tetragonal PbMg₂H₆ (P4/mmm); vdW-DF-C09; hole mass (harmonic mean over directions) 0.979 m_e
tetragonal K₂ScCl₅ (P4/mmm); r2SCAN+D3(BJ)-ATM+SOC (remark: doubtful); hole mass (harmonic mean over directions) 1.426 m_e
triclinic K₄H₄Te₃S (P1); rev-vdW-DF2; hole mass (harmonic mean over directions) 1.240 m_e
rhombohedral Rb₅CuSb₂ (R-3m); LDA; hole mass (harmonic mean over directions) 1.045 m_e
tetragonal NaBaAgSnSe₄ (I-4); PBEsol+SOC; hole mass (harmonic mean over directions) 0.899 m_e
monoclinic ordered CdAs₀.₇₅P₁.₂₅ (P2); LDA; hole mass (harmonic mean over directions) 0.190 m_e; shear modulus (Hill average) 27.54 GPa; Young's modulus (Hill average) 71.01 GPa; highest zone-centre vibration of the computed cell 440.2 cm⁻¹; energy of mixing from CdAs2 and CdP2 in the I4122 structure 16.55 meV/atom; Poisson's ratio (Hill average) 0.289
NaMgBN2 (I-4m2); r²SCAN; hole mass (harmonic mean over directions) 1.466 m_e
monoclinic CaTlInBr₃Cl (Cm); r²SCAN (remark: doubtful); hole mass (harmonic mean over directions) 2.053 m_e